Calculated properties

| compound | method | electron barrier from the first layer into the second [eV] |
|---|---|---|
| In0.375Al0.3125Ga0.3125P/Al0.1875Ga0.8125As0.375P0.625 heterostructure, (001) orientation, at the in-plane lattice constant of GaAs | HSE06 + spin-orbit coupling | -0.062 |
| GaAs1−xPx (x = 0.375)/In0.25Al0.375Ga0.375As0.375P0.625 heterostructure, (001) orientation, at the in-plane lattice constant of GaAs | HSE06 + spin-orbit coupling | 0.105 |